r2SCAN+D3(BJ) run on C6N6O3 (space group P21/c), at 2 GPa (remark: without LO-TO splitting) finished: ω_max(Γ) = 2340 cm-1
PET-OMat-S (machine-learned potential) run on Ta2PdNiSi4 (space group Pm) finished: lowest zone-center optical phonon frequency (negative if imaginary) = 54.32 cm-1
MACE-MPA-0 (machine-learned potential) run on MoMn3S4 (space group P-43m) finished: Hill shear modulus = 4.60 GPa, VRH Young's modulus = 12.93 GPa, C11 = 47.81 GPa, C12 = 10.70 GPa, C44 = 0.80 GPa, isotropic Poisson ratio (VRH) = 0.407
r2SCAN+rVV10 run on C10H18Br2N4S2Sn (space group P-1), +1.2% uniaxial strain along [010] (remark: doubtful: the cells may differ in a second way, such as a distortion that only some of them made, so their differences needn't come from the stated change) finished: hole eff. mass (directional harmonic avg.) = 3.776 m0
rVV10 run on Ru3Ge (space group Pm-3m, #221) (remark: doubtful) finished: ΔE_f = 0.27 eV atom⁻¹
r²SCAN run on AgPd7Al8 (space group Cm, #8) finished: near-Fermi-level density of states (DOS, window half-width ≈ 0.4 eV) = 0.354 states/eV per atom
GGA-PBEsol run on Mg3BeN2O (space group P4/mmm, #123) finished: C33 = 321.4 GPa, C44 = 43.42 GPa, isotropic Poisson ratio (VRH) = 0.267, longitudinal sound speed in the polycrystalline material = 8.816 km s⁻¹, shear sound speed (polycrystalline) = 4.973 km s⁻¹, elastic Debye temperature θ_D = 758.4 K
HSE06 run on HgInGa4Te8 (space group P-42m, #111) (remark: doubtful: it includes the strain energy of another functional's geometry) finished: ΔE_f = -0.35 eV atom⁻¹
r2SCAN+rVV10 run on C3H6CrN2O6 (space group P21/m) finished: mean atomic volume = 9.9 Å³ per atom
HSE06 run on Pt2Ni3Al5 (space group C2/m, #12) finished: computed bandgap energy = 0.00 eV
WC run on C15 uranium dialuminide, uniaxial [001] strain of +1.6% finished: net magnetization = 0.78 μB per atom
r²SCAN run on NbCr4Mo2 (space group R-3m) finished: ΔE_f = 0.23 eV atom⁻¹
vdW-DF3-opt2 run on D1a WNi4, uniaxial [110] strain of +2.4% finished: near-Fermi-level density of states (DOS, window half-width ≈ 0.2 eV) = 0.901 states/eV per atom
HSE06 run on KNaMnCl6 (space group C2), spins 120° spiral finished: maximum local spin moment = 3.074 μ_B, E − E(FM start) = 1.117 meV per Mn atom
SCAN+rVV10 run on Cu2TiSe2Te (space group Imm2) finished: effective mass of electrons = 1.14 m0
r²SCAN run on CaMnCl6 (space group R-3, #148) (remark: doubtful) finished: hole eff. mass (directional harmonic avg.) = 4.556 m0
HISS run on Hf2Zr4RuSn2 (space group Amm2) finished: near-Fermi-level density of states (DOS, window half-width ≈ 0.2 eV) = 0.659 states/eV per atom
HSE06 run on LiTaTe2 (space group P63/mmc) finished: computed direct band gap = 1.238 eV, hole eff. mass (directional harmonic avg.) = 0.718 m0
MACE-MPA-0 (machine-learned potential) run on La4PTe2Se (space group P2/m, #10) finished: Hill shear modulus = 32.19 GPa, VRH Young's modulus = 81.47 GPa, isotropic Poisson ratio (VRH) = 0.265, longitudinal sound speed in the polycrystalline material = 4.042 km s⁻¹, shear sound speed (polycrystalline) = 2.284 km s⁻¹, elastic Debye temperature θ_D = 240.8 K
GGA-PBEsol run on RhPd3 (space group Pmmm, #47) finished: density = 12.26 g/cm^3, mean nearest-neighbour distance = 2.701 Å, lattice parameter along the a axis = 2.729 Å, length of lattice vector b = 3.833 Å, unit-cell edge length c = 5.465 Å, min. NN distance for Rh = 2.708 Å
SOGGA run on BaSrPb2Se4 (space group P2/m) finished: ΔE_f = -1.24 eV atom⁻¹
PET-OMAD-S+D3(BJ) (machine-learned potential) run on CuAu-ordered Ga2PAs (space group P-4m2) finished: lowest zone-center optical phonon frequency (negative if imaginary) = 75.35 cm-1
rev-vdW-DF2 run on beta-SnSe (space group Cmcm), -1% uniaxial strain along [001] finished: strain energy per atom = 0.477 meV per atom, axial stress under uniaxial loading (tensile positive) = -0.552 GPa
HSE06+D3 run on AuNCO (space group Cmcm, #63), at 8 GPa (remark: doubtful) finished: hole eff. mass (directional harmonic avg.) = 0.480 m0